rev-vdW-DF2//r2SCAN+rVV10 predicts that initially bare Si0.5Ge0.5(100), with buckled dimers (p(2×2)), after adsorbing 6.5 Br per nm² (cell area 1.23 nm²) (remark: one random arrangement of the alloy; r2SCAN+rVV10 missed its lab check on level shifts) has a vacuum-level shift ΔE<sub>vac</sub> from the unmodified surface, with the slab-interior potential as reference of 0.78 eV.
RPBE//r2SCAN+rVV10 gives H-terminated Si(110) (one H per top Si atom) with 0.8 HCl per nm² adsorbed (cell area 1.25 nm²) (remark: a rebuilt layer, which a real surface needn't reach; r2SCAN+rVV10 missed its lab check on level shifts) a vacuum-level shift ΔE<sub>vac</sub> from the unmodified surface, with the slab-interior potential as reference of 0.20 eV.
rev-vdW-DF2//r2SCAN+rVV10 predicts that initially bare AlN(10-10), after replacing 2.2 N per nm² by 3 Br each (0.93 nm² cell) has a vacuum-level shift ΔE<sub>vac</sub> from the unmodified surface, with the slab-interior potential as reference of 1.25 eV.
r2SCAN+rVV10 gives β-Si3N4(0001) with 6.0 OH and 6.0 NH per nm², after replacing 2.0 OH per nm² by F (1.50 nm² cell) (remark: the starting surface has a lower form) a vacuum-level shift ΔE<sub>vac</sub> from the unmodified surface, with the slab-interior potential as reference of -0.14 eV.
RPBE//r2SCAN+rVV10 gives HCl-treated Al<sub>2</sub>O<sub>3</sub>(0001) (alpha phase, bare before treatment, 5.1 molecules adsorbed per nm²) (cell area 1.37 nm²) a vacuum-level shift ΔE<sub>vac</sub> from the unmodified surface, with the slab-interior potential as reference of 2.53 eV.
rev-vdW-DF2//r2SCAN+rVV10 gives initially bare bixbyite In2O3(111), after adsorbing 10.1 HBr per nm² (1.78 nm² cell) (remark: a rebuilt layer, which a real surface needn't reach) a vacuum-level shift ΔE<sub>vac</sub> from the unmodified surface, with the slab-interior potential as reference of 1.43 eV.
RPBE//r2SCAN+rVV10 gives the surface obtained from bare monoclinic HfO<sub>2</sub>(-111) by removing 10.7 O per nm² and filling the vacated sites with S (cell area 1.31 nm²) (remark: a rebuilt layer, which a real surface needn't reach) a vacuum-level shift ΔE<sub>vac</sub> from the unmodified surface, with the slab-interior potential as reference of 1.18 eV.
r2SCAN+rVV10 predicts that monolayer MoS<sub>2</sub> with 8.6 S per nm² replaced by Cl (cell area 1.40 nm²) (remark: a rebuilt layer, which a real surface needn't reach) has a vacuum-level shift ΔE<sub>vac</sub> from the unmodified surface, with the slab-interior potential as reference of -0.89 eV.
r2SCAN+rVV10 gives hydroxylated β-Ga2O3(010), with 5.8 terminal OH and 5.8 bridging OH per nm², after adsorbing 0.7 HF per nm² (1.37 nm² cell) a vacuum-level shift ΔE<sub>vac</sub> from the unmodified surface, with the slab-interior potential as reference of 0.23 eV.
r2SCAN+rVV10 gives Br-substituted a-InGaZnO<sub>4</sub> (initially bare, 0.9 O nm⁻² replaced, 2 Br for each) (cell area 1.16 nm²) (remark: one patch of a glass that a learned potential made) a vacuum-level shift ΔE<sub>vac</sub> from the unmodified surface, with the slab-interior potential as reference of 0.11 eV.
rev-vdW-DF2//r2SCAN+rVV10 gives α-quartz SiO<sub>2</sub>(0001) with 9.7 geminal silanols per nm², after replacing 0.7 OH per nm² by F (cell area 1.44 nm²) a vacuum-level shift ΔE<sub>vac</sub> from the unmodified surface, with the slab-interior potential as reference of 0.01 eV.
rev-vdW-DF2//r2SCAN+rVV10 gives the clean (110) surface of rutile-phase TiO<sub>2</sub> following HCl adsorption to a coverage of 2.6 molecules/nm² (cell area 1.15 nm²) (remark: sensitive to the slab's thickness) a vacuum-level shift ΔE<sub>vac</sub> from the unmodified surface, with the slab-interior potential as reference of 0.38 eV.
r2SCAN+rVV10 gives initially bare Ge(100), with buckled dimers (p(2×2)), after adsorbing 6.3 Br per nm² (1.28 nm² cell) (remark: this method missed its lab check on level shifts) a vacuum-level shift ΔE<sub>vac</sub> from the unmodified surface, with the slab-interior potential as reference of 1.04 eV.
HSE06//r2SCAN+rVV10 gives HF-modified GaN(0001) (1.0 HF adsorbed per nm², top Ga initially 75% OH-capped and 25% H<sub>2</sub>O-capped) (cell area 1.05 nm²) (remark: the polar slab has an unscreened field; the starting surface has a lower form) a vacuum-level shift ΔE<sub>vac</sub> from the unmodified surface, with the slab-interior potential as reference of 0.10 eV.